Re3H in P6_322, hexagonal; r²SCAN; mass per unit volume: 20.29 g/cm³; formation energy with respect to competing phases: 20 meV per atom; crystal binding energy relative to isolated atoms: 6.22 eV/atom; density of states at the Fermi level: 0.40 per eV per atom
Zr2GaSb3 in P-4m2, tetragonal; r²SCAN; mass per unit volume: 7.57 g/cm³; formation energy with respect to competing phases: -23 meV per atom; crystal binding energy relative to isolated atoms: 4.30 eV/atom; density of states at the Fermi level: 0.32 per eV per atom
SrMg3Pd in P4/mbm, tetragonal; r²SCAN; mass per unit volume: 3.57 g/cm³; formation energy with respect to competing phases: 79 meV per atom; crystal binding energy relative to isolated atoms: 2.50 eV/atom; density of states at the Fermi level: 0.54 per eV per atom
Sr2Hg2U3O12 in C2/m, monoclinic; r²SCAN; mass per unit volume: 9.00 g/cm³; crystal binding energy relative to isolated atoms: 5.80 eV/atom
Sc3Cd3CN in P3m1, trigonal; GGA-PBEsol; mass per unit volume: 6.12 g/cm³; density of states at the Fermi level: 0.51 per eV per atom
LuFe2Si2 in I4/mmm, tetragonal; GGA-PBEsol; mass per unit volume: 8.13 g/cm³; density of states at the Fermi level: 0.87 per eV per atom
KPtAuO4 in Pnma, orthorhombic; r²SCAN; mass per unit volume: 7.32 g/cm³; formation energy with respect to competing phases: 29 meV per atom; crystal binding energy relative to isolated atoms: 3.80 eV/atom; density of states at the Fermi level: 0.39 per eV per atom
MgBeB4 in Cmmm; r²SCAN; mass per unit volume: 2.55 g/cm³; formation energy with respect to competing phases: 63 meV per atom; crystal binding energy relative to isolated atoms: 5.13 eV/atom; density of states at the Fermi level: 0.12 per eV per atom